| crystal | symmetry | system | method | remark | result |
|---|---|---|---|---|---|
| beta-BBO (BaB2O4) | - | +2% uniaxial strain along [0001], other dimensions held | r2SCAN | without LO-TO splitting | highest Γ-point phonon frequency 1545 1/cm |
| Nd2MnReGa2 | P-4m2, No. 115 | - | r2SCAN | - | net magnetic moment μ 1.69 μB per atom |
| AsP3 | R3m, No. 160 | -2.25% biaxial strain in the (0001) plane | r2SCAN+D3(BJ) | - | volume 22.5 Å3/atom |
| K2Se5 | C2/m, No. 12 | at 1 GPa | MGGAC | - | theoretical bandgap energy 1.55 eV |
| VCrB4 | Pmma, No. 51 | on the lattice of VWB4 | r2SCAN | - | ⟨d_NN⟩ 1.937 Å; average distance from the Cr site to its 12 nearest neighbors 2.346 Å |
| In4B2Sb3As3 | P-4m2 | - | r2SCAN | - | density of states within about 0.4 eV of the Fermi energy 0.135 states/eV per atom; G_Hill 27.12 GPa; polycrystalline Young's modulus (Hill) 70.89 GPa; elastic modulus C11 92.55 GPa; elastic modulus C12 42.75 GPa; elastic modulus C13 45.49 GPa |
| fcc Ni | - | +1% biaxial strain in the (110) plane | SevenNet-0 (machine-learned potential) | - | E(ε) − E(0) 2.520 meV/atom; mean in-plane stress (negative in compression) 3.727 GPa |
| SnZrSe2Te2 | Cm, No. 8 | -1.2% biaxial strain in the (100) plane | rev-vdW-DF2 | - | volume 29.0 Å3/atom |
| TiNiAl4 | P-1, No. 2 | - | HSE06 | doubtful: it includes the strain energy of another functional's geometry | ΔH_f -0.37 eV per atom |
| Mo4Se3 | R-3m, No. 166 | - | PET-OMAD-S (machine-learned potential) | without LO-TO splitting | highest Γ-point phonon frequency 292 1/cm |
| Ga2Al4Sb3As3 | P3m1 | - | r2SCANh | - | volume 25.7 Å3/atom |
| C4H7N3Se2 | P21/c | - | HSE06+D3 | doubtful: the cells may differ in a second way, such as a distortion that only some of them made, so their differences needn't come from the stated change | effective mass of electrons 0.59 m_0 |
| NbTiIr6 | P-6m2, No. 187 | - | LAK | - | volume 15.0 Å3/atom |
| Y4BSeS2 | Imma, No. 74 | Imma order with 46% unlike pairs | HSE06 | doubtful: it includes the strain energy of another functional's geometry | ΔH_f -1.76 eV per atom |
| MgZrTe2 | P63/mmc, No. 194 | - | WC | doubtful | effective mass of electrons 0.64 m_0 |
| ZrNbSiGe | Pmmm, No. 47 | - | PET-OMat-S (machine-learned potential) | - | volume 17.7 Å3/atom |
| Sc2AlSi2 | Immm | - | optB86b-vdW | - | theoretical bandgap energy 0.00 eV |
| Sc2NiInO6 | R3, No. 146 | - | CHGNet 0.3.0 (machine-learned potential) | - | G_Hill 46.58 GPa; polycrystalline Young's modulus (Hill) 121.0 GPa; elastic modulus C11 176.1 GPa; elastic modulus C12 82.52 GPa; elastic modulus C13 64.59 GPa; elastic modulus C33 138.3 GPa |
| Pt3PdNi4 | P4mm, No. 99 | - | PBEsol | - | ΔH_f -0.05 eV per atom |
| LaAu6Si2 | P4/mmm, No. 123 | -0.8% biaxial strain in the (001) plane | r2SCAN | - | ε_zz (z normal to the (001) plane) 1.316 % |
| Sn2PtS3Se3 | P3m1 | - | r2SCAN+rVV10 | - | direction-averaged hole mass m_h (harmonic mean) 1.301 m_0 |
| LaAuSi | P63mc, No. 186 | - | PBEsol | - | density 8.911 g/cm³; ⟨d_NN⟩ 2.741 Å; lattice parameter a 4.336 Å; c-axis lattice parameter 8.333 Å; average distance from the Si site to its 3 nearest neighbors 2.506 Å |
| MgCdZn4O6 | P3 | - | MACE-MPA-0 (machine-learned potential) | - | volume 13.0 Å3/atom |
| Ba2CoCuN2 | Pmmm, No. 47 | - | r2SCAN | - | density of states within about 0.4 eV of the Fermi energy 0.428 states/eV per atom; highest spin magnetic moment among all atomic sites 1.540 Bohr magnetons; spin polarisation near the Fermi level -3.70 % |